First-principles data

hydroxylated wurtzite ZnO(0001), with 5.6 bridging OH per nm², band of the antisymmetric deformation of CH3 bonded to Si (6 modes per cell) at the reacting site after the step O-H* + SiMe3(NMe2) → O-SiMe3* + HNMe2, 1.1 nm² cell by PBEsol (remark: such values missed their lab check in r2SCAN+rVV10; the slab has an unscreened polarization field; the product may have lower forms) -> harmonic wavenumber (intensity-weighted mean) 1384 cm-1